DFT results

| crystal | theory | remark | nearest-neighbour distance to Cu at the saddle point for the most facile hop [angstrom] | adatom z coordinate at the saddle point of the easiest hop, with the clean surface's topmost atom at z = 0 [angstrom] | net Bader charge at the saddle point of the lowest-energy hopping path [e] | abs(m$_s$) of the adatom from Hirshfeld partitioning, saddle point of the lowest-barrier hop [μB] |
|---|---|---|---|---|---|---|
| isolated Ru adatom on Cu(111) whose top layer contains Pd at a fraction of 1/4 | r2SCAN+rVV10 | the added element's arrangement is assumed | 2.37 | 1.90 | 0.20 | 2.79 |